Calculated properties

Q: What does r2SCAN+rVV10 give for the reaction SnH4(g) → SnH3* + H* (dissociative adsorption) at the two atoms of one dimer (bare Si and bare Si) on adsorbate-free Si(001)-(2×1) (surface supercell of 2.36 nm²)?
A: The zero-point correction to the activation barrier (from the adsorbed state) is 0.00 eV, the zero-point correction to the transition-state energy (relative to the separated reactants) is 0.04 eV, the zero-point correction to the adsorption energy before reaction is 0.04 eV and the zero-point correction to the reaction energy (from the separated reactants to the product) is 0.08 eV.

Task: estimate the DFT-r2SCAN result for the Rh adatom on RhSi(101) (MnP prototype, Rh/Si termination) (surface reconstructed within the as-cleaved cell, lowest-energy structure found) (remark: this method missed its lab check on pure metals' adatoms; uses lower magnetic states in which it wasn't relaxed).
Answer: migration barrier (along [010]) 1.27 eV, activation energy of diffusion, formation plus migration (along [010], stoichiometric crystal at 300 °C) 2.45 eV, migration barrier (across [010]) 1.44 eV and activation energy of diffusion, formation plus migration (across [010], stoichiometric crystal at 300 °C) 2.63 eV

Task: estimate the non-spin-polarized r2SCAN+rVV10//rev-vdW-DF2 result for the RhCl(CO)_ad → RhCl_ad + CO_ad step on the RhAl(110) slab (remark: the same calculation in rev-vdW-DF2 missed its lab check; these minima needn't be the lowest).
Answer: forward barrier from the local minimum just before the transition state 0.843 eV and reverse barrier from the local minimum just after the transition state 0.211 eV

Q: What does DFT-r2SCAN give for a B atom occupying an Al lattice site in Al7GaN8 (space group #8) (ordered-alloy cell, site 4b, N coordination number 4, mean interatomic distance to these N atoms 1.89 Å)?
A: The unpaired electrons (charge +1) is 1 and the unpaired electrons (charge 0) is 0.0.